Simulation summary

According to r2SCAN+rVV10, CuSe3I (R-3m) has an elastic stiffness C11 of 61.6 GPa, an elastic stiffness C12 of 23.2 GPa, an elastic stiffness C13 of 14.6 GPa, an elastic stiffness C33 of 26.1 GPa, an elastic stiffness C44 of 11.7 GPa and an elastic stiffness C14 of -1.2 GPa.

According to DFT (r2SCAN), AcAl3CaO7 (P2_1) has an elastic stiffness C11 of 188 GPa, an elastic stiffness C12 of 68.0 GPa, an elastic stiffness C13 of 70.3 GPa, an elastic stiffness C22 of 201 GPa, an elastic stiffness C23 of 88.7 GPa and an elastic stiffness C33 of 202 GPa.

According to r2SCAN+rVV10, ordered BaTe0.5Se0.5 (P4/mmm) has an elastic stiffness C11 of 62.0 GPa, an elastic stiffness C12 of 34.5 GPa, an elastic stiffness C13 of 10.7 GPa, an elastic stiffness C33 of 86.0 GPa, an elastic stiffness C44 of 13.5 GPa and an elastic stiffness C66 of 37.7 GPa.

At the DFT (r2SCAN) level, Y2O2Te (I4/mmm) shows an elastic stiffness C11 of 198 GPa, an elastic stiffness C12 of 45.1 GPa, an elastic stiffness C13 of 40.9 GPa, an elastic stiffness C33 of 135 GPa, an elastic stiffness C44 of 21.7 GPa and an elastic stiffness C66 of 65.9 GPa.

According to r2SCAN+U, O24P6SnW3 (P1) has an elastic stiffness C11 of 109 GPa, an elastic stiffness C12 of 17.4 GPa, an elastic stiffness C13 of 46.3 GPa, an elastic stiffness C22 of 111 GPa, an elastic stiffness C23 of 50.0 GPa and an elastic stiffness C33 of 75.6 GPa.

According to r2SCAN+rVV10, Zr3Te2 (I4/mmm) has an elastic stiffness C11 of 149 GPa, an elastic stiffness C12 of 79.4 GPa, an elastic stiffness C13 of 17.4 GPa, an elastic stiffness C33 of 50.2 GPa, an elastic stiffness C44 of 24.2 GPa and an elastic stiffness C66 of 93.2 GPa.

At the DFT (r2SCAN) level, Co2Ni2Ir5 (C2/m) shows an elastic stiffness C46 of -9.3 GPa.

At the DFT (r2SCAN) level, BaCuO5Ru (P-1) shows an elastic stiffness C11 of 133 GPa, an elastic stiffness C12 of 53.7 GPa, an elastic stiffness C13 of 54.9 GPa, an elastic stiffness C22 of 187 GPa, an elastic stiffness C23 of 66.3 GPa and an elastic stiffness C33 of 138 GPa.

According to DFT (r2SCAN), Al2Ga5 (C2/c) has an elastic stiffness C46 of -5.8 GPa.

According to DFT (r2SCAN), Cr2IrV8 (C2/m) has an elastic stiffness C11 of 311 GPa, an elastic stiffness C12 of 186 GPa, an elastic stiffness C13 of 194 GPa, an elastic stiffness C22 of 310 GPa, an elastic stiffness C23 of 197 GPa and an elastic stiffness C33 of 299 GPa.

At the DFT (r2SCAN) level, Si2BAs (I-42d) shows an elastic stiffness C11 of 213 GPa, an elastic stiffness C12 of 63.4 GPa, an elastic stiffness C13 of 64.9 GPa, an elastic stiffness C33 of 208 GPa, an elastic stiffness C44 of 114 GPa and an elastic stiffness C66 of 113 GPa.

According to r2SCAN+rVV10, Cs2S10Sb2Sn3 (P2_1/c) has an elastic stiffness C46 of -0.6 GPa.

According to DFT (r2SCAN), Ba2SiZn3 (Fmmm) has an elastic stiffness C11 of 66.3 GPa, an elastic stiffness C12 of 29.6 GPa, an elastic stiffness C13 of 21.9 GPa, an elastic stiffness C22 of 54.1 GPa, an elastic stiffness C23 of 21.9 GPa and an elastic stiffness C33 of 75.5 GPa.

At the DFT (r2SCAN) level, LaNi4Sb2 (P4_2/mnm) shows an elastic stiffness C11 of 149 GPa, an elastic stiffness C12 of 92.8 GPa, an elastic stiffness C13 of 104 GPa, an elastic stiffness C33 of 184 GPa, an elastic stiffness C44 of 60.5 GPa and an elastic stiffness C66 of 63.6 GPa.

According to r2SCAN+U, CrNi2O24P6Ti3 (R3) has an elastic stiffness C15 of 0.5 GPa.

According to r2SCAN+rVV10, C7H4BClF3KO (P2_1/c) has an elastic stiffness C46 of 1.3 GPa.

According to DFT (r2SCAN), Ca5Sn2P6 (Pbam) has an elastic stiffness C44 of 24.7 GPa, an elastic stiffness C55 of 28.2 GPa and an elastic stiffness C66 of 45.1 GPa.

According to DFT (r2SCAN), Ag2La8Zn (C2/m) has an elastic stiffness C11 of 56.2 GPa, an elastic stiffness C12 of 17.6 GPa, an elastic stiffness C13 of 24.2 GPa, an elastic stiffness C22 of 48.1 GPa, an elastic stiffness C23 of 29.3 GPa and an elastic stiffness C33 of 40.5 GPa.

According to r2SCAN+rVV10, 1T-CNb2S2 (P-3m1) has an elastic stiffness C11 of 278 GPa, an elastic stiffness C12 of 59.0 GPa, an elastic stiffness C13 of 20.1 GPa, an elastic stiffness C33 of 72.9 GPa, an elastic stiffness C44 of 18.7 GPa and an elastic stiffness C14 of -0.8 GPa.

According to DFT (r2SCAN), Ga4Ru2Sc3 (C2/m) has an elastic stiffness C46 of 6.2 GPa.

According to r2SCAN+rVV10, Sn5Sb4Te (Immm) has an elastic stiffness C44 of 19.6 GPa, an elastic stiffness C55 of 44.2 GPa and an elastic stiffness C66 of 18.1 GPa.

According to r2SCAN+U, AgMo2O2(PO4)(P2O7) (P21/c) has an elastic stiffness C46 of 1.8 GPa.

According to DFT (r2SCAN), La3Al2Ge4 (C2/m) has an elastic stiffness C46 of 21.5 GPa.

According to r2SCAN+rVV10, C10H12Cu2N10O2 (P2_1/c) has an elastic stiffness C11 of 29.6 GPa, an elastic stiffness C12 of 13.8 GPa, an elastic stiffness C13 of 17.4 GPa, an elastic stiffness C22 of 21.1 GPa, an elastic stiffness C23 of 12.5 GPa and an elastic stiffness C33 of 37.7 GPa.

At the DFT (r2SCAN) level, SrCa2Zn4 (Immm) shows an elastic stiffness C11 of 37.5 GPa, an elastic stiffness C12 of 32.6 GPa, an elastic stiffness C13 of 25.3 GPa, an elastic stiffness C22 of 52.4 GPa, an elastic stiffness C23 of 39.1 GPa and an elastic stiffness C33 of 50.0 GPa.

At the DFT (r2SCAN) level, SrAgScSe2S (Cmcm) shows an elastic stiffness C11 of 112 GPa, an elastic stiffness C12 of 33.7 GPa, an elastic stiffness C13 of 35.8 GPa, an elastic stiffness C22 of 91.1 GPa, an elastic stiffness C23 of 33.5 GPa and an elastic stiffness C33 of 102 GPa.

According to r2SCAN+U, BaMn6O12 (C2/m) has an elastic stiffness C11 of 214 GPa, an elastic stiffness C12 of 77.2 GPa, an elastic stiffness C13 of 113 GPa, an elastic stiffness C22 of 343 GPa, an elastic stiffness C23 of 98.7 GPa and an elastic stiffness C33 of 236 GPa.

According to r2SCAN+U, Cl18Nb6Rb2V (R-3) has an elastic stiffness C15 of -2.8 GPa.

At the r2SCAN+rVV10 level, Cl10CoGd6 (P-1) shows an elastic stiffness C44 of 8.7 GPa, an elastic stiffness C55 of 12.4 GPa, an elastic stiffness C66 of 11.8 GPa, an elastic stiffness C14 of -0.4 GPa, an elastic stiffness C15 of -2.1 GPa and an elastic stiffness C16 of 1.7 GPa.

At the DFT (r2SCAN) level, Gd2Ge2O7 (C2/m) shows an elastic stiffness C11 of 253 GPa, an elastic stiffness C12 of 89.8 GPa, an elastic stiffness C13 of 103 GPa, an elastic stiffness C22 of 156 GPa, an elastic stiffness C23 of 105 GPa and an elastic stiffness C33 of 173 GPa.

According to DFT (r2SCAN), Ni4Sc3Si2Sn2 (Immm) has an elastic stiffness C44 of 69.5 GPa, an elastic stiffness C55 of 67.7 GPa and an elastic stiffness C66 of 95.7 GPa.

According to DFT (r2SCAN), As2LiNaS4 (P1) has an elastic stiffness C11 of 68.5 GPa, an elastic stiffness C12 of 8.3 GPa, an elastic stiffness C13 of 9.8 GPa, an elastic stiffness C22 of 45.2 GPa, an elastic stiffness C23 of 8.3 GPa and an elastic stiffness C33 of 44.5 GPa.